Simulation summary

With GW (G0W0 from r²SCAN), we obtain for sodium copper iodide (Na₄CuI₅) [Immm] a theoretical bandgap energy of 3.24 eV.
With HSEsol, we obtain for cotunnite HfO2 [Pnma] a theoretical bandgap energy of 4.89 eV. Measurements on HfO2 (amorphous) find a band gap of 5.7 eV (electron energy loss spectroscopy).